Computed values

Calculations on C1 La1 Ni1 in P-1, no. 2 with r2SCAN meta-GGA yield a ħω_p of 3.44 eV, a v_F,rms of 3.81 ×10⁵ m/s, a product of resistivity and mean free path of 17.1 ×10⁻¹⁶ Ω m², a lowest free-carrier plasma energy of 2.93 eV, a plasma frequency along the direction where it is highest of 3.93 eV and a product of bulk resistivity and mean free path (ρ_0λ) along the optimal axis of 13.9 ×10⁻¹⁶ Ω m².

Calculations on ordered Na₁.₅Li₀.₅US₃ in C2/m, no. 12 with r2SCAN meta-GGA yield a ħω_p of 0.40 eV, a v_F,rms of 1.02 ×10⁵ m/s, a product of resistivity and mean free path of 336 ×10⁻¹⁶ Ω m², a lowest free-carrier plasma energy of 0.13 eV, a plasma frequency along the direction where it is highest of 0.52 eV and a product of bulk resistivity and mean free path (ρ_0λ) along the optimal axis of 203 ×10⁻¹⁶ Ω m².

Calculations on Au4 Ga2 Na1 in P2₁/c, no. 14 with r2SCAN meta-GGA yield a ħω_p of 3.73 eV, a v_F,rms of 6.86 ×10⁵ m/s, a product of resistivity and mean free path of 25.5 ×10⁻¹⁶ Ω m², a lowest free-carrier plasma energy of 3.28 eV, a plasma frequency along the direction where it is highest of 4.11 eV and a product of bulk resistivity and mean free path (ρ_0λ) along the optimal axis of 21.5 ×10⁻¹⁶ Ω m².

With r2SCAN meta-GGA, we obtain for Pd2 Sc1 Si1 in Cmcm, no. 63 a ħω_p of 3.87 eV, a v_F,rms of 4.87 ×10⁵ m/s, a product of resistivity and mean free path of 17.9 ×10⁻¹⁶ Ω m², a lowest free-carrier plasma energy of 2.86 eV, a plasma frequency along the direction where it is highest of 5.25 eV and a product of bulk resistivity and mean free path (ρ_0λ) along the optimal axis of 10.4 ×10⁻¹⁶ Ω m².

With r2SCAN meta-GGA, we obtain for Ca1 Ir2 Ta2 in I4/mmm, no. 139 a ħω_p of 3.55 eV, a v_F,rms of 4.23 ×10⁵ m/s, a product of resistivity and mean free path of 18.1 ×10⁻¹⁶ Ω m², a lowest free-carrier plasma energy of 3.54 eV, a plasma frequency along the direction where it is highest of 3.57 eV and a product of bulk resistivity and mean free path (ρ_0λ) along the optimal axis of 15.8 ×10⁻¹⁶ Ω m².

Calculations on BaPdPtAu3 in P-6m2 with r2SCAN meta-GGA yield a ħω_p of 4.70 eV, a v_F,rms of 8.21 ×10⁵ m/s, a product of resistivity and mean free path of 18.8 ×10⁻¹⁶ Ω m², a lowest free-carrier plasma energy of 4.51 eV, a plasma frequency along the direction where it is highest of 5.08 eV and a product of bulk resistivity and mean free path (ρ_0λ) along the optimal axis of 16.1 ×10⁻¹⁶ Ω m².

With r2SCAN meta-GGA, we obtain for ordered Hf₀.₇₅Zr₀.₂₅Sb₀.₅P₀.₅ in P3m1, no. 156 a ħω_p of 2.53 eV, a v_F,rms of 4.69 ×10⁵ m/s, a product of resistivity and mean free path of 40.0 ×10⁻¹⁶ Ω m², a lowest free-carrier plasma energy of 2.24 eV, a plasma frequency along the direction where it is highest of 2.66 eV and a product of bulk resistivity and mean free path (ρ_0λ) along the optimal axis of 35.8 ×10⁻¹⁶ Ω m².

Calculations on Y1 Zn5 in P6/mmm, no. 191 with r2SCAN meta-GGA yield a ħω_p of 5.95 eV, a v_F,rms of 7.86 ×10⁵ m/s, a product of resistivity and mean free path of 11.5 ×10⁻¹⁶ Ω m², a lowest free-carrier plasma energy of 5.19 eV, a plasma frequency along the direction where it is highest of 6.30 eV and a product of bulk resistivity and mean free path (ρ_0λ) along the optimal axis of 10.4 ×10⁻¹⁶ Ω m².

With r²SCAN+rVV10, we obtain for Ni1 Se6 Ta2 in C2/m, no. 12 a ħω_p of 1.90 eV, a v_F,rms of 4.04 ×10⁵ m/s, a product of resistivity and mean free path of 60.6 ×10⁻¹⁶ Ω m², a lowest free-carrier plasma energy of 0.33 eV, a plasma frequency along the direction where it is highest of 3.13 eV and a product of bulk resistivity and mean free path (ρ_0λ) along the optimal axis of 23.3 ×10⁻¹⁶ Ω m².

With r2SCAN meta-GGA, we obtain for Al2 Ba2 Ge2 Sr1 in Immm, no. 71 a ħω_p of 2.11 eV, a v_F,rms of 4.14 ×10⁵ m/s, a product of resistivity and mean free path of 46.8 ×10⁻¹⁶ Ω m², a lowest free-carrier plasma energy of 0.63 eV, a plasma frequency along the direction where it is highest of 2.92 eV and a product of bulk resistivity and mean free path (ρ_0λ) along the optimal axis of 25.1 ×10⁻¹⁶ Ω m².

Calculations on Rh6 Sc1 Ti5 in Cmmm, no. 65 with r2SCAN meta-GGA yield a ħω_p of 3.81 eV, a v_F,rms of 3.59 ×10⁵ m/s, a product of resistivity and mean free path of 13.9 ×10⁻¹⁶ Ω m², a lowest free-carrier plasma energy of 2.86 eV, a plasma frequency along the direction where it is highest of 4.68 eV and a product of bulk resistivity and mean free path (ρ_0λ) along the optimal axis of 8.73 ×10⁻¹⁶ Ω m².

Calculations on Al1 Cu2 S2 Se1 in Cc, no. 9 with r2SCAN meta-GGA yield a ħω_p of 2.50 eV, a v_F,rms of 2.90 ×10⁵ m/s, a product of resistivity and mean free path of 24.4 ×10⁻¹⁶ Ω m², a lowest free-carrier plasma energy of 2.17 eV, a plasma frequency along the direction where it is highest of 2.94 eV and a product of bulk resistivity and mean free path (ρ_0λ) along the optimal axis of 17.6 ×10⁻¹⁶ Ω m².

With r2SCAN meta-GGA, we obtain for Al1 C6 Mn22 in Fm-3m, no. 225 a ħω_p of 0.96 eV, a v_F,rms of 0.75 ×10⁵ m/s and a product of resistivity and mean free path of 45.3 ×10⁻¹⁶ Ω m².

Calculations on Ir1 La2 Sn2 in C2/m, no. 12 with r2SCAN meta-GGA yield a ħω_p of 2.34 eV, a v_F,rms of 2.63 ×10⁵ m/s, a product of resistivity and mean free path of 31.2 ×10⁻¹⁶ Ω m², a lowest free-carrier plasma energy of 1.94 eV, a plasma frequency along the direction where it is highest of 2.86 eV and a product of bulk resistivity and mean free path (ρ_0λ) along the optimal axis of 23.8 ×10⁻¹⁶ Ω m².

With r2SCAN meta-GGA, we obtain for Co1 Ge1 Sc1 in P4/nmm, no. 129 a ħω_p of 2.70 eV, a v_F,rms of 3.55 ×10⁵ m/s, a product of resistivity and mean free path of 25.4 ×10⁻¹⁶ Ω m², a lowest free-carrier plasma energy of 2.55 eV, a plasma frequency along the direction where it is highest of 2.97 eV and a product of bulk resistivity and mean free path (ρ_0λ) along the optimal axis of 22.3 ×10⁻¹⁶ Ω m².

With r2SCAN meta-GGA, we obtain for Cu1 In1 Rh2 in P4/mmm, no. 123 a ħω_p of 5.21 eV, a v_F,rms of 4.43 ×10⁵ m/s, a product of resistivity and mean free path of 9.08 ×10⁻¹⁶ Ω m², a lowest free-carrier plasma energy of 4.47 eV, a plasma frequency along the direction where it is highest of 5.55 eV and a product of bulk resistivity and mean free path (ρ_0λ) along the optimal axis of 7.95 ×10⁻¹⁶ Ω m².

Calculations on Fe1 Ga1 Sc1 in Amm2, no. 38 with r2SCAN meta-GGA yield a ħω_p of 2.29 eV, a v_F,rms of 2.98 ×10⁵ m/s, a product of resistivity and mean free path of 30.8 ×10⁻¹⁶ Ω m², a lowest free-carrier plasma energy of 1.93 eV, a plasma frequency along the direction where it is highest of 2.59 eV and a product of bulk resistivity and mean free path (ρ_0λ) along the optimal axis of 25.5 ×10⁻¹⁶ Ω m².

Calculations on Ir2 La8 Pd1 Ru1 in P2/m, no. 10 with r2SCAN meta-GGA yield a ħω_p of 2.36 eV, a v_F,rms of 2.87 ×10⁵ m/s, a product of resistivity and mean free path of 27.5 ×10⁻¹⁶ Ω m², a lowest free-carrier plasma energy of 2.28 eV, a plasma frequency along the direction where it is highest of 2.45 eV and a product of bulk resistivity and mean free path (ρ_0λ) along the optimal axis of 25.8 ×10⁻¹⁶ Ω m².

With r2SCAN meta-GGA, we obtain for Ga1 Mg1 Nd1 in P-62m, no. 189 a ħω_p of 1.12 eV, a v_F,rms of 3.42 ×10⁵ m/s, a product of resistivity and mean free path of 144 ×10⁻¹⁶ Ω m², a lowest free-carrier plasma energy of 0.85 eV, a plasma frequency along the direction where it is highest of 1.54 eV and a product of bulk resistivity and mean free path (ρ_0λ) along the optimal axis of 80.6 ×10⁻¹⁶ Ω m².

With r2SCAN meta-GGA, we obtain for Co1 Fe1 Ir1 Ni1 in Pmmm, no. 47 a ħω_p of 6.15 eV, a v_F,rms of 4.61 ×10⁵ m/s, a product of resistivity and mean free path of 6.82 ×10⁻¹⁶ Ω m², a lowest free-carrier plasma energy of 6.01 eV, a plasma frequency along the direction where it is highest of 6.30 eV and a product of bulk resistivity and mean free path (ρ_0λ) along the optimal axis of 6.41 ×10⁻¹⁶ Ω m².

With r2SCAN meta-GGA, we obtain for Ca1 Fe1 Ir1 Si2 in I-4m2, no. 119 a ħω_p of 2.30 eV, a v_F,rms of 2.96 ×10⁵ m/s, a product of resistivity and mean free path of 29.5 ×10⁻¹⁶ Ω m², a lowest free-carrier plasma energy of 1.80 eV, a plasma frequency along the direction where it is highest of 2.52 eV and a product of bulk resistivity and mean free path (ρ_0λ) along the optimal axis of 24.9 ×10⁻¹⁶ Ω m².

With r2SCAN meta-GGA, we obtain for La3Os in Pnma a ħω_p of 1.67 eV, a v_F,rms of 1.74 ×10⁵ m/s, a product of resistivity and mean free path of 34.2 ×10⁻¹⁶ Ω m², a lowest free-carrier plasma energy of 1.51 eV, a plasma frequency along the direction where it is highest of 1.83 eV and a product of bulk resistivity and mean free path (ρ_0λ) along the optimal axis of 28.2 ×10⁻¹⁶ Ω m².

Calculations on Nb2FeRh9 in P4/mmm with r2SCAN meta-GGA yield a ħω_p of 5.06 eV, a v_F,rms of 4.80 ×10⁵ m/s, a product of resistivity and mean free path of 9.84 ×10⁻¹⁶ Ω m², a lowest free-carrier plasma energy of 4.32 eV, a plasma frequency along the direction where it is highest of 5.39 eV and a product of bulk resistivity and mean free path (ρ_0λ) along the optimal axis of 8.68 ×10⁻¹⁶ Ω m².

With r2SCAN meta-GGA, we obtain for CoNiIr4 in Cmc21 a ħω_p of 2.75 eV, a v_F,rms of 1.84 ×10⁵ m/s, a product of resistivity and mean free path of 13.3 ×10⁻¹⁶ Ω m², a lowest free-carrier plasma energy of 2.52 eV, a plasma frequency along the direction where it is highest of 2.88 eV and a product of bulk resistivity and mean free path (ρ_0λ) along the optimal axis of 12.3 ×10⁻¹⁶ Ω m².

With r2SCAN meta-GGA, we obtain for Au2 Ba3 Zn1 in Pnma, no. 62 a ħω_p of 1.88 eV, a v_F,rms of 2.72 ×10⁵ m/s, a product of resistivity and mean free path of 41.8 ×10⁻¹⁶ Ω m², a lowest free-carrier plasma energy of 1.42 eV, a plasma frequency along the direction where it is highest of 2.50 eV and a product of bulk resistivity and mean free path (ρ_0λ) along the optimal axis of 27.4 ×10⁻¹⁶ Ω m².

Calculations on ZrCuIn2 in P4/mmm with r2SCAN meta-GGA yield a ħω_p of 4.59 eV, a v_F,rms of 6.74 ×10⁵ m/s, a product of resistivity and mean free path of 17.0 ×10⁻¹⁶ Ω m², a lowest free-carrier plasma energy of 4.46 eV, a plasma frequency along the direction where it is highest of 4.85 eV and a product of bulk resistivity and mean free path (ρ_0λ) along the optimal axis of 15.1 ×10⁻¹⁶ Ω m².

With r2SCAN meta-GGA, we obtain for Zn1 Zr7 in P4/mmm, no. 123 a ħω_p of 3.24 eV, a v_F,rms of 2.86 ×10⁵ m/s, a product of resistivity and mean free path of 14.4 ×10⁻¹⁶ Ω m², a lowest free-carrier plasma energy of 2.90 eV, a plasma frequency along the direction where it is highest of 3.39 eV and a product of bulk resistivity and mean free path (ρ_0λ) along the optimal axis of 13.2 ×10⁻¹⁶ Ω m².

With r2SCAN meta-GGA, we obtain for Mg5 N8 Ta3 in R-3m, no. 166 a ħω_p of 3.31 eV, a v_F,rms of 5.31 ×10⁵ m/s, a product of resistivity and mean free path of 24.2 ×10⁻¹⁶ Ω m², a lowest free-carrier plasma energy of 2.69 eV, a plasma frequency along the direction where it is highest of 3.59 eV and a product of bulk resistivity and mean free path (ρ_0λ) along the optimal axis of 21.5 ×10⁻¹⁶ Ω m².

With r2SCAN meta-GGA, we obtain for MgHf2Au2 in P4/mbm a ħω_p of 3.50 eV, a v_F,rms of 4.24 ×10⁵ m/s, a product of resistivity and mean free path of 17.9 ×10⁻¹⁶ Ω m², a lowest free-carrier plasma energy of 2.53 eV, a plasma frequency along the direction where it is highest of 4.89 eV and a product of bulk resistivity and mean free path (ρ_0λ) along the optimal axis of 9.58 ×10⁻¹⁶ Ω m².

Calculations on La1 Mg11 Zn1 in C2/m, no. 12 with r2SCAN meta-GGA yield a ħω_p of 4.19 eV, a v_F,rms of 6.66 ×10⁵ m/s, a product of resistivity and mean free path of 20.3 ×10⁻¹⁶ Ω m², a lowest free-carrier plasma energy of 3.43 eV, a plasma frequency along the direction where it is highest of 5.33 eV and a product of bulk resistivity and mean free path (ρ_0λ) along the optimal axis of 13.5 ×10⁻¹⁶ Ω m².

Calculations on MoPt2-type CrNi2 in Immm with r2SCAN meta-GGA yield a ħω_p of 3.27 eV, a v_F,rms of 2.20 ×10⁵ m/s, a product of resistivity and mean free path of 11.7 ×10⁻¹⁶ Ω m², a lowest free-carrier plasma energy of 2.96 eV, a plasma frequency along the direction where it is highest of 3.57 eV and a product of bulk resistivity and mean free path (ρ_0λ) along the optimal axis of 9.68 ×10⁻¹⁶ Ω m².

With r2SCAN meta-GGA, we obtain for PdRu2O6 in P321 a ħω_p of 1.12 eV, a v_F,rms of 1.32 ×10⁵ m/s, a product of resistivity and mean free path of 56.1 ×10⁻¹⁶ Ω m², a lowest free-carrier plasma energy of 0.75 eV, a plasma frequency along the direction where it is highest of 1.63 eV and a product of bulk resistivity and mean free path (ρ_0λ) along the optimal axis of 27.6 ×10⁻¹⁶ Ω m².